r2SCAN meta-GGA predicts that NbNiSi3 (Cmmm) (+1.6% uniaxial strain along [001]) has a lattice constant a of 3.812 Å, a b of 20.13 Å, a c lattice constant of 3.742 Å, a density of 5.455 g/cm3, a mean nearest-neighbor separation of 2.278 Å and a distance from niobium to the closest atom in its first coordination shell of 2.729 Å.

r2SCAN+rVV10 predicts that TaNiF6 (C2/m, monoclinic) has an average Ni-site bond length (4 nearest neighbors) of 1.995 Å.